First-principles data

formula  case  theory  result
TlCaSCl  two-dimensional (2D) nanosheet, two layers, turned 180°, Tl over S  LAK  calculated minimum direct band gap 1.418 eV
Sc$_{2}$Se$_{3}$  two-dimensional (2D) nanosheet, two layers, turned 180°, Se over a deeper Se  WC  calculated minimum direct band gap 1.895 eV
PbAt$_{2}$  two-dimensional (2D) nanosheet, two layers, parallel, At over Pb  TASK  calculated minimum direct band gap 3.208 eV
Po$_{2}$Bi$_{2}$S  two-dimensional (2D) nanosheet, two layers, parallel, Po over S  HSE12  calculated minimum direct band gap 0.992 eV
NiO2  sheet, two layers, turned 180°, O over Ni  HSE06+D3  calculated minimum direct band gap 3.028 eV; interlayer binding energy of the bilayer 0.254 J m⁻²
ZrSeHI  two-dimensional (2D) nanosheet, two layers, turned 180°, Se over I  r²SCAN+D3(BJ)  calculated minimum direct band gap 0.554 eV
HfSSe  two-dimensional (2D) nanosheet, two layers, turned 180°, Se over S  PBE0@PBE  calculated minimum direct band gap 3.254 eV
Sb$_{2}$S$_{2}$Te  two-dimensional (2D) nanosheet, two layers, turned 180°, S over S  HSE06+D3  calculated minimum direct band gap 1.540 eV; interlayer binding energy of the bilayer 0.138 J m⁻²